{"formula": "IrCu7", "sg": "P4/mmm", "case": "neutral copper vacancy (V_Cu) (site 2 of 4), 32-atom cell", "xc": "r²SCAN", "average outward relaxation of the first-neighbor shell around the defect [Å]": -0.020, "maximum atomic displacement in the host lattice [Å]": 0.027}
{"formula": "ordered Hf0.5Ti0.5Si2", "sg": "F222", "case": "neutral titanium antisite on the hafnium site (Ti_Hf), 36-atom cell", "xc": "r²SCAN", "average outward relaxation of the first-neighbor shell around the defect [Å]": -0.050, "maximum atomic displacement in the host lattice [Å]": 0.061}
{"formula": "InGaAl3N5", "sg": "Imm2", "case": "neutral Al vacancy (site 2 of 3), 50-atom cell", "xc": "HSE06", "average outward relaxation of the first-neighbor shell around the defect [Å]": 0.255, "maximum atomic displacement in the host lattice [Å]": 0.265}
{"formula": "CsLiMnTe2", "sg": "I-4m2", "case": "neutral manganese vacancy (V_Mn), 45-atom cell", "xc": "r²SCAN", "remark": "not the ground state", "average outward relaxation of the first-neighbor shell around the defect [Å]": 0.171, "maximum atomic displacement in the host lattice [Å]": 0.177}
{"formula": "Ba3Ti2InO9", "sg": "P-3m1", "case": "neutral titanium vacancy (V_Ti), 30-atom cell", "xc": "r²SCAN", "average outward relaxation of the first-neighbor shell around the defect [Å]": 0.247, "maximum atomic displacement in the host lattice [Å]": 0.387}
{"formula": "MgCoZn12", "sg": "C2/m", "case": "neutral cobalt antisite on the zinc site (Co_Zn) (site 2 of 4), 28-atom cell", "xc": "r²SCAN", "average outward relaxation of the first-neighbor shell around the defect [Å]": -0.083, "maximum atomic displacement in the host lattice [Å]": 0.490}
{"formula": "TiSnS2Se2", "sg": "P3m1", "case": "neutral sulfur vacancy (V_S) (site 3 of 4), 48-atom cell", "xc": "r²SCAN+D3(BJ)", "average outward relaxation of the first-neighbor shell around the defect [Å]": -0.004, "maximum atomic displacement in the host lattice [Å]": 0.068}
{"formula": "ScIn5N6", "sg": "P3m1", "case": "neutral indium vacancy (V_In) (site 4 of 5), 36-atom cell", "xc": "r²SCAN", "average outward relaxation of the first-neighbor shell around the defect [Å]": 0.271, "maximum atomic displacement in the host lattice [Å]": 0.277}
{"formula": "CsRbHgTe", "sg": "F-43m", "case": "neutral rubidium vacancy (V_Rb), 32-atom cell", "xc": "r²SCAN", "average outward relaxation of the first-neighbor shell around the defect [Å]": -0.804, "maximum atomic displacement in the host lattice [Å]": 1.719}
{"formula": "Sr3MgAl8", "sg": "R3m", "case": "neutral strontium antisite on the magnesium site (Sr_Mg), 48-atom cell", "xc": "r²SCAN", "average outward relaxation of the first-neighbor shell around the defect [Å]": 0.041, "maximum atomic displacement in the host lattice [Å]": 0.053}
{"formula": "Co2N", "sg": "Pbcn", "case": "neutral nitrogen vacancy (V_N), 24-atom cell", "xc": "PBEsol", "average outward relaxation of the first-neighbor shell around the defect [Å]": -0.030, "maximum atomic displacement in the host lattice [Å]": 0.082}
{"formula": "SnNi3S2Se2", "sg": "C2", "case": "neutral sulfur antisite on the tin site (S_Sn), 32-atom cell", "xc": "r²SCAN", "average outward relaxation of the first-neighbor shell around the defect [Å]": 0.084, "maximum atomic displacement in the host lattice [Å]": 0.288}
{"formula": "Hf3Ti7Ga3Sb3", "sg": "P-62m", "case": "neutral antimony antisite on the hafnium site (Sb_Hf), 32-atom cell", "xc": "r²SCAN", "average outward relaxation of the first-neighbor shell around the defect [Å]": 0.031, "maximum atomic displacement in the host lattice [Å]": 0.086}
{"formula": "Sr2Mg4Sn3Bi", "sg": "P-4m2", "case": "neutral Mg vacancy (site 2 of 3), 30-atom cell", "xc": "r²SCAN", "average outward relaxation of the first-neighbor shell around the defect [Å]": -0.048, "maximum atomic displacement in the host lattice [Å]": 0.191}
{"formula": "ordered In0.5Ga0.5S0.25Te0.75", "sg": "R3m", "case": "neutral tellurium vacancy (V_Te) (next to 6 In), 32-atom cell", "xc": "r²SCAN", "average outward relaxation of the first-neighbor shell around the defect [Å]": -0.304, "maximum atomic displacement in the host lattice [Å]": 0.660}
{"formula": "Pd12CuSb3", "sg": "P4/mmm", "case": "neutral palladium vacancy (V_Pd) (site 5 of 5), 32-atom cell", "xc": "r²SCAN", "average outward relaxation of the first-neighbor shell around the defect [Å]": -0.064, "maximum atomic displacement in the host lattice [Å]": 0.235}
{"formula": "Ag2CuInS4", "sg": "I-4", "case": "neutral silver vacancy (V_Ag) (site 2 of 2), 32-atom cell", "xc": "r²SCAN", "average outward relaxation of the first-neighbor shell around the defect [Å]": -0.105, "maximum atomic displacement in the host lattice [Å]": 0.107}
{"formula": "Hf5Ga2Sb", "sg": "Fmmm", "case": "neutral gallium vacancy (V_Ga), 32-atom cell", "xc": "r²SCAN", "average outward relaxation of the first-neighbor shell around the defect [Å]": 0.010, "maximum atomic displacement in the host lattice [Å]": 0.180}
{"formula": "Ti4GaGe7", "sg": "C2", "case": "neutral gallium antisite on the germanium site (Ga_Ge) (site 5 of 5), 48-atom cell", "xc": "r²SCAN", "average outward relaxation of the first-neighbor shell around the defect [Å]": -0.004, "maximum atomic displacement in the host lattice [Å]": 0.079}
{"formula": "ordered WSnS3.5Se0.5", "sg": "Cm", "case": "neutral tin antisite on the tungsten site (Sn_W), 36-atom cell", "xc": "r²SCAN", "average outward relaxation of the first-neighbor shell around the defect [Å]": 0.219, "maximum atomic displacement in the host lattice [Å]": 0.733}
{"formula": "Ti3NbGe5Si3", "sg": "P2", "case": "neutral Ti vacancy (next to 5 Ge, 2 Nb, 5 Si and 2 Ti), 36-atom cell", "xc": "r²SCAN", "average outward relaxation of the first-neighbor shell around the defect [Å]": -0.024, "maximum atomic displacement in the host lattice [Å]": 0.178}
{"formula": "Cd2SSe", "sg": "Pmm2", "case": "neutral Cd vacancy (site 6 of 6), 32-atom cell", "xc": "r²SCAN", "average outward relaxation of the first-neighbor shell around the defect [Å]": -0.223, "maximum atomic displacement in the host lattice [Å]": 0.238}
{"formula": "ordered GaTe0.125Se0.625S0.25", "sg": "Pm", "case": "neutral sulfur vacancy (V_S) (site 2 of 2), 32-atom cell", "xc": "r²SCAN+D3(BJ)", "average outward relaxation of the first-neighbor shell around the defect [Å]": -0.043, "maximum atomic displacement in the host lattice [Å]": 0.554}
{"formula": "Y4AuAsSe2", "sg": "P2/m", "case": "neutral arsenic antisite on the selenium site (As_Se) (site 1 of 2), 32-atom cell", "xc": "r²SCAN", "average outward relaxation of the first-neighbor shell around the defect [Å]": -0.049, "maximum atomic displacement in the host lattice [Å]": 0.054}
{"formula": "Al8N7P", "sg": "Cm", "case": "neutral aluminum vacancy (V_Al) (site 2 of 8), 32-atom cell", "xc": "r²SCAN", "average outward relaxation of the first-neighbor shell around the defect [Å]": -0.156, "maximum atomic displacement in the host lattice [Å]": 1.855}
{"formula": "VCrB2", "sg": "Amm2", "case": "neutral vanadium vacancy (Vac_V), 28-atom cell", "xc": "r²SCAN", "average outward relaxation of the first-neighbor shell around the defect [Å]": -0.050, "maximum atomic displacement in the host lattice [Å]": 0.055}
{"formula": "Al7P3As4", "sg": "R3m", "case": "neutral phosphorus vacancy (V_P) (site 1 of 3), 56-atom cell", "xc": "r²SCAN", "average outward relaxation of the first-neighbor shell around the defect [Å]": -0.153, "maximum atomic displacement in the host lattice [Å]": 0.484}
{"formula": "ZrPtSe2Te2", "sg": "P-3m1", "case": "neutral platinum vacancy (V_Pt), 24-atom cell", "xc": "r²SCAN+rVV10", "average outward relaxation of the first-neighbor shell around the defect [Å]": -0.103, "maximum atomic displacement in the host lattice [Å]": 0.715}
{"formula": "Nb2WS5Se", "sg": "Cm", "case": "neutral niobium vacancy (V_Nb), 36-atom cell", "xc": "r²SCAN+D3(BJ)", "average outward relaxation of the first-neighbor shell around the defect [Å]": 0.013, "maximum atomic displacement in the host lattice [Å]": 0.216}
{"formula": "Na3Ba3AsSb2", "sg": "P-62m", "case": "neutral antimony vacancy (V_Sb), 27-atom cell", "xc": "r²SCAN", "average outward relaxation of the first-neighbor shell around the defect [Å]": 0.054, "maximum atomic displacement in the host lattice [Å]": 0.069}
{"formula": "KBiSe2", "sg": "R3m", "case": "neutral selenium vacancy (V_Se) (site 1 of 2), 28-atom cell", "xc": "r²SCAN", "average outward relaxation of the first-neighbor shell around the defect [Å]": -0.038, "maximum atomic displacement in the host lattice [Å]": 0.220}
{"formula": "Fr4AuCl3", "sg": "Cmmm", "case": "neutral chlorine vacancy (V_Cl) (site 2 of 2), 32-atom cell", "xc": "r²SCAN", "average outward relaxation of the first-neighbor shell around the defect [Å]": 0.078, "maximum atomic displacement in the host lattice [Å]": 0.083}